| Crystal | Space group | Functional | Reuss bulk modulus at 300 K from a machine-learning interatomic potential [GPa] |
|---|---|---|---|
| Hf₂Pt₂SnGe | R3m, #160 | a learned potential, Reuss's bound at 300 K, on a structure that the potential relaxed and DFT didn't | 157.1 |